Cu2InScO4 [P-3m1, trigonal] by DFT-PBE -> modulus of rigidity (Hill average) 41.42 GPa, VRH Young's modulus 112.2 GPa, single-crystal elastic constant C11 182.5 GPa, single-crystal elastic constant C12 67.53 GPa, single-crystal elastic constant C13 94.74 GPa
Mn2FeCoNi12 [Pmmm] by PET-OMat-S (machine-learned potential) -> modulus of rigidity (Hill average) 91.73 GPa, VRH Young's modulus 234.2 GPa
CrCuInAl [P4mm] by PET-OMat-S (machine-learned potential) (remark: not the ground state) -> modulus of rigidity (Hill average) 48.12 GPa, VRH Young's modulus 123.9 GPa, single-crystal elastic constant C11 155.9 GPa, single-crystal elastic constant C12 56.10 GPa, single-crystal elastic constant C13 80.27 GPa, single-crystal elastic constant C33 128.3 GPa
Mn2SeTe [C222, orthorhombic] by MACE-MPA-0+D3(BJ) (machine-learned potential) (remark: doubtful) -> modulus of rigidity (Hill average) 12.80 GPa, VRH Young's modulus 34.68 GPa, Hill-averaged Poisson ratio 0.355, vL (polycrystal) 3.489 km/s, transverse acoustic velocity vT in polycrystalline form 1.655 km/s, ΘD (elastic) 182.3 K
Pt2CdSe3 [P-3m1, trigonal] by PET-OMat-S (machine-learned potential) -> modulus of rigidity (Hill average) 24.58 GPa, VRH Young's modulus 64.19 GPa, single-crystal elastic constant C11 107.3 GPa, single-crystal elastic constant C12 40.35 GPa, single-crystal elastic constant C13 35.80 GPa, single-crystal elastic constant C33 69.88 GPa
Y2O3 [Pbcn, orthorhombic], on the lattice of In2O3 by DFT-PBEsol -> modulus of rigidity (Hill average) 63.28 GPa, VRH Young's modulus 174.7 GPa; vs expt.: unstrained Y2O3 (Ia-3): Young's modulus 175 GPa (298 K); unstrained Y2O3 (cubic, Ia-3): shear modulus 66.3 GPa
ZrZnP [P-62m, hexagonal] by SevenNet-l3i5 (machine-learned potential) -> modulus of rigidity (Hill average) 25.50 GPa, VRH Young's modulus 71.67 GPa, single-crystal elastic constant C11 158.9 GPa, single-crystal elastic constant C12 123.5 GPa, single-crystal elastic constant C13 96.97 GPa, single-crystal elastic constant C33 181.3 GPa
Au3NiSn4 [P2/m, monoclinic] by PET-OMat-S (machine-learned potential) -> modulus of rigidity (Hill average) 21.49 GPa, VRH Young's modulus 59.07 GPa
ZrV2N3 [C2/m, monoclinic] by MACE-MPA-0 (machine-learned potential) -> modulus of rigidity (Hill average) 85.99 GPa, VRH Young's modulus 226.5 GPa, Hill-averaged Poisson ratio 0.317, vL (polycrystal) 7.064 km/s, transverse acoustic velocity vT in polycrystalline form 3.657 km/s, ΘD (elastic) 563.5 K
rock-salt RbH [Fm-3m] by DFT-r2SCAN -> modulus of rigidity (Hill average) 8.72 GPa, VRH Young's modulus 21.03 GPa, single-crystal elastic constant C11 27.65 GPa, single-crystal elastic constant C12 4.06 GPa, single-crystal elastic constant C44 7.11 GPa
Cs2SnCdCl6 [P4/mmm, tetragonal] by MACE-MPA-0 (machine-learned potential) -> modulus of rigidity (Hill average) 12.09 GPa, VRH Young's modulus 30.98 GPa, single-crystal elastic constant C11 43.48 GPa, single-crystal elastic constant C12 11.25 GPa, single-crystal elastic constant C13 12.94 GPa, single-crystal elastic constant C33 52.29 GPa
Hf3Zr2C2N3 [Cm] by PET-OMAD-S (machine-learned potential) -> modulus of rigidity (Hill average) 158.0 GPa, VRH Young's modulus 387.8 GPa, Hill-averaged Poisson ratio 0.227, vL (polycrystal) 6.394 km/s, transverse acoustic velocity vT in polycrystalline form 3.800 km/s, ΘD (elastic) 548.8 K